Formula & System & Method & Remark & Result \\
\hline
Ca-doped polar orthorhombic HfO$_2$ (Pca2₁) with Ca on 3.12% of cation sites and charge-compensating vacancies on 1.56% of O sites & stress-free, one quasi-random Hf31CaO63 cell, uniform polarization reversal through the tetragonal structure & r2SCAN & not checked against measurements & activation barrier for ferroelectric switching 69.9 meV per formula unit; reaction energy of polarization switching, E$_{final}$ − E$_{initial}$, without dopant rearrangement 16.2 meV per formula unit; spontaneous polarization P$_s$ (half the switched charge along c) 47.8 μC cm⁻² \\
interstitial C in the Mo(110) subsurface & 1.8 C atoms/nm², most stable site 2.15 to 4.3 Å deep & RPBE on rescaled rev-vdW-DF2 geometries & the same calculation in rev-vdW-DF2 missed its lab check on pure metals & absorption energy (C referenced to gas-phase CH$_4$ − 2 H$_2$, negative = exothermic) 2.61 eV; energy relative to adsorbed C 1.25 eV \\
free-standing brookite TiO$_2$ nanosheet with (001) faces and 6 cation layers & indexed on a 9.2 × 5.4 × 5.1 Å cell, with 2 HCl taken up on each face per 50 Å² cell & one-shot HSE06 on r2SCAN+rVV10 orbitals and geometries & not checked against measurements; sensitive to the arrangement of H; the k-mesh can miss a band edge & ionisation energy I (mean of top and bottom faces) 8.83 eV \\
bare non-crystalline InGaZnO$_4$ & C atom (bonded to 3 H and N; C-N 1.47 Å) of intact adsorbed Sn(NMe2)4, coverage 0.86 per nm² & HSE06 ΔSCF on r2SCAN+rVV10 geometries & not checked against measurements; one small patch, and a learned potential made the glass & ΔBE(C 1s) relative to C bound to 3 H and N in TDMASn vapor 0.80 eV \\
gas-phase reaction SiCl3(CH2CH2CH3) + Si(O)(OSiH3)3 → SiCl3(CH2CH2CH2) + Si(OH)(OSiH3)3 & second reactant: a molecular model of a non-bridging oxygen, which is an Si-O radical; surface modeled: silica & transition-state theory with Eckart tunneling on ωB97M-V//ωB97X-D3(BJ) & not checked against measurements; overstated, as the saddle lies below the reactants & log₁₀[k$_∞$(100 °C)/(cm³ molec⁻¹ s⁻¹)] -15.3; log₁₀[k$_∞$(200 °C)/(cm³ molec⁻¹ s⁻¹)] -15.8; log₁₀[k$_∞$(300 °C)/(cm³ molec⁻¹ s⁻¹)] -16.1; log₁₀[k$_∞$(400 °C)/(cm³ molec⁻¹ s⁻¹)] -16.2 \\
bare Cu(111) surface & surface Cu atom (bonded to 9 Cu, and to Cl of the adsorbate; 0.1 Å above the adsorbate-free surface's top heavy atom; one of 4 alike) beside reacted Al2Cl6 (split into Al2Cl5 (on Cu) and Cl (on Cu)), coverage 1.14 per nm² & r2SCAN on r2SCAN+rVV10 geometries & other products may be lower & net Bader charge of the copper atom in the ground state 0.09 e; Cu Bader charge (core-hole state, incl. hole charge) 0.59 e; range of initial-state Cu 2p3/2 core-level shifts among like atoms (max − min) 0.11 eV \\
Y-doped polar orthorhombic HfO$_2$ (Pca2₁) with Y on 6.25% of cation sites and charge-compensating vacancies on 1.56% of O sites & (001) film at +3% biaxial strain, one quasi-random Hf30Y2O63 cell, single domain, axis 1 the long one and 3 along the polarization as counted from fluorite & LDA & not checked against measurements & elastic constant C$_{44}$ 83 GPa; elastic constant C$_{55}$ 62 GPa; elastic constant C$_{66}$ 97 GPa \\
the reactant complex of the gas-phase protolysis AlCl3 + H2O2 → Al(OOH)Cl2 + HCl & singlet & ωB97X-D3(BJ) & - & d(Al–Cl) for the bond broken by the reaction 2.12 angstrom; Mayer bond index of the Al-Cl bond that the reaction cleaves 1.08; d(H–O) for the bond broken by the reaction 0.99 angstrom; Mayer bond index of the H-O bond that the reaction cleaves 0.91; Al–O distance (bond formed in the reaction) 1.96 angstrom; Mayer bond index of the Al-O bond that the reaction creates 0.58 \\
CsCl-type NiAl(110) / one sheet of 2H-MoS2 / CsCl-type NiAl(110) junction & listed from the bottom up, matched at 9:12:9 surface cells, strained by up to 1.7%, each crystal's close-packed rows turned from the last one's by 14° then 14°, taking the sheet's zigzag rows & PBEsol + Landauer transport & the same calculation in r2SCAN missed its lab check on sharp joins of pure metals; an idealized interface & area-normalized resistance 2.84 fΩ m²; average probability of electron reflection 74.5 %; areal Landauer conductance 0.2628 ×10¹⁵ S/m² \\
Ru(0001) with one hcp-bound O atom per four top-layer Ru atoms (2×2 periodicity) & surface Ru atom (bonded to O and 9 Ru, and to N of the adsorbate; 0.9 Å below the adsorbate-free surface's top heavy atom) beside intact adsorbed HfCp(NMe2)3, coverage 0.99 per nm² & r2SCAN on r2SCAN+rVV10 geometries & - & net Bader charge of the ruthenium atom in the ground state 0.31 e; Ru Bader charge (core-hole state, incl. hole charge) 0.01 e \\
elementary step SiH$_2$F* + * → SiHF* + H* on CoSi$_2$(111) with Si termination & - & optB88-vdW//rev-vdW-DF2 & not checked against measurements & reaction energy relative to isolated adsorbed species, without coadsorbate interactions -0.23 eV \\
wurtzite GaN alloyed with Ca and Zr at 8.33% and 8.33% of the cation sites, respectively & stress-free, one quasi-random Ga40Ca4Zr4N48 cell & HSE06 & the same calculation in r2SCAN+rVV10 missed its lab check & optical dielectric constant normal to the c-axis 5.34; ε$_∞$,∥ 5.49 \\